the aqueous equilibrium [Sc(C6H5O2)(H2O)6]²⁺ ⇌ [Sc(C6H4O2)(H2O)4]⁺ + 2 H2O + H⁺ (ligand, in any protonation state: catecholate) was studied in r2SCAN-D4/SMD//B3LYP-D4 with no outer waters and a literature proton hydration energy (remark: the same calculation in ωB97M-V/SMD missed its lab check; the method's mean absolute error on like measurements is 4.0 log units), where its pKa (25 °C) equals -2.7. the dissociation of [MoOF(OH)3(H2O)]⁻ into [MoOF(OH)4]²⁻ and H⁺ in water was studied in LC-ωPBE-D3(BJ)/SMD//B3LYP-D4 with no outer waters and a literature proton hydration energy (remark: the same calculation in ωB97M-V/SMD missed its lab check; the method's mean absolute error on like measurements is 4.1 log units), where its pKa (25 °C) equals 17.3. the ionization of [Hf(C2H3O2)2(OH)2(H2O)2] in water to its conjugate base [Hf(C2H3O2)2(OH)3(H2O)]⁻ and H⁺ (ligand, in any protonation state: acetate) was studied in r2SCAN-D4/SMD//B3LYP-D4 with 12 explicit outer waters (remark: the same calculation in ωB97M-V/SMD missed its lab check; the method's mean absolute error on like measurements is 2.6 log units), where its pKa (25 °C) equals 4.6. Within LC-ωPBE-D3(BJ)/SMD//B3LYP-D4 with no outer waters and a literature proton hydration energy, the ionization of [Hf(C3H2O4)2(H2O)3] in water to its conjugate base [Hf(C3H2O4)2(OH)(H2O)2]⁻ and H⁺ (ligand, in any protonation state: malonate) (remark: the same calculation in ωB97M-V/SMD missed its lab check; the method's mean absolute error on like measurements is 4.1 log units) is found to have a pKa (25 °C) of 1.5. the aqueous equilibrium [Sc(C2O4)(H2O)5]⁺ ⇌ [Sc(C2O4)(OH)(H2O)4] + H⁺ (ligand, in any protonation state: oxalate) was studied in r2SCAN-D4/SMD//B3LYP-D4 with 12 explicit outer waters (remark: the same calculation in ωB97M-V/SMD missed its lab check; the method's mean absolute error on like measurements is 2.6 log units), where its pKa (25 °C) equals 6.1. the aqueous equilibrium [Hf(C2H3O2)(OH)(H2O)4]²⁺ + H2O ⇌ [Hf(C2H3O2)(OH)2(H2O)4]⁺ + H⁺ (ligand, in any protonation state: acetate) was studied in ωB97M-V/C-PCM//B3LYP-D4 with no outer waters and a literature proton hydration energy (remark: the same calculation in ωB97M-V/SMD missed its lab check), where its pKa (25 °C) equals -4.9. Within PBE0-D3(BJ)/SMD//B3LYP-D4 with 12 explicit outer waters, the aqueous equilibrium [Pb(C6H5O2)(H2O)2]⁺ ⇌ [Pb(C6H4O2)(H2O)2] + H⁺ (ligand, in any protonation state: catecholate) (remark: the same calculation in ωB97M-V/SMD missed its lab check; the method's mean absolute error on like measurements is 2.2 log units) is found to have a pKa (25 °C) of 2.5. the dissociation of [Au(C2H3N3)(H2O)3]³⁺ into [Au(C2H3N3)(OH)(H2O)2]²⁺ and H⁺ in water (ligand, in any protonation state: 1,2,4-triazole) was studied in ωB97M-V/SMD//B3LYP-D4 with no outer waters and a literature proton hydration energy (remark: this method missed its lab check; the method's mean absolute error on like measurements is 4.1 log units), where its pKa (25 °C) equals -17.5 and its standard reaction Gibbs energy at 25 °C equals -100.0 kJ/mol.